Calculated properties

Crystal; Space group; Functional; Result
CoNi5Ga2; Pbam; r2SCAN; "3d-projected local density of states at the Fermi level per eV per cobalt atom 0.70; 3d-projected local density of states at the Fermi level per eV per nickel atom 0.59; 4s-projected local density of states at the Fermi level per eV per gallium atom 0.11; 4p-projected local density of states at the Fermi level per eV per gallium atom 0.15"
Ru2Si; Pnma; r2SCAN; "4d-projected local density of states at the Fermi level per eV per ruthenium atom 0.97; 3p-projected local density of states at the Fermi level per eV per silicon atom 0.11"
ZnAlSb2; I-42d; r2SCAN+rVV10; "3d-projected local density of states at the Fermi level per eV per zinc atom 0.040; 3p-projected local density of states at the Fermi level per eV per aluminum atom 0.17; 5s-projected local density of states at the Fermi level per eV per antimony atom 0.016; 5p-projected local density of states at the Fermi level per eV per antimony atom 0.97"
ErIrGa; Pnma; r2SCAN; "5d-projected local density of states at the Fermi level per eV per erbium atom 0.50; 5d-projected local density of states at the Fermi level per eV per iridium atom 0.38; 4s-projected local density of states at the Fermi level per eV per gallium atom 0.040; 4p-projected local density of states at the Fermi level per eV per gallium atom 0.45"
BaPt2Sn2; P4/nmm; r2SCAN; "5d-projected local density of states at the Fermi level per eV per barium atom 0.49; 5d-projected local density of states at the Fermi level per eV per platinum atom 0.27; 5s-projected local density of states at the Fermi level per eV per tin atom 0.044; 5p-projected local density of states at the Fermi level per eV per tin atom 0.52"
Y2Ag2Sn3; Cmcm; r2SCAN; "4d-projected local density of states at the Fermi level per eV per yttrium atom 0.47; 4d-projected local density of states at the Fermi level per eV per silver atom 0.040; 5s-projected local density of states at the Fermi level per eV per tin atom 0.019; 5p-projected local density of states at the Fermi level per eV per tin atom 0.21"
SrIr6Si4; P-6m2; r2SCAN; "4d-projected local density of states at the Fermi level per eV per strontium atom 0.21; 5d-projected local density of states at the Fermi level per eV per iridium atom 0.33; 3p-projected local density of states at the Fermi level per eV per silicon atom 0.12"
Ni14ZnSn; P4/mmm; r2SCAN; "3d-projected local density of states at the Fermi level per eV per nickel atom 1.10; 3d-projected local density of states at the Fermi level per eV per zinc atom 0.014; 5s-projected local density of states at the Fermi level per eV per tin atom 0.051; 5p-projected local density of states at the Fermi level per eV per tin atom 0.25"